Calculated properties

TiNbB<sub>4</sub> (P-3m1, #164), neutral V<sub>Nb</sub>, 54-atom cell, from the pure elements; DFT (LDA) (remark: doubtful: it includes the strain energy of another functional's geometry); formation energy: 2.9 eV
TiNbP<sub>2</sub> (Imm2, #44), (100) face, 5.0 Å film; DFT-PBE; specific surface energy: 2.3 J m⁻²
Mg<sub>2</sub>Ag<sub>5</sub> (Immm, #71); SevenNet-0 (machine-learned potential); G<sub>H</sub>: 19.09 GPa; VRH-averaged elastic modulus E: 52.60 GPa; polycrystalline Poisson's ratio ν (Hill average): 0.378
CdMgZn2Te4 (Pm); rev-vdW-DF2 (remark: doubtful: it includes the strain energy of another functional's geometry); alloy formation enthalpy from the Pm parent compounds CdZn<sub>3</sub>Te<sub>4</sub> and CdMg<sub>3</sub>Te<sub>4</sub>: 11.88 meV per atom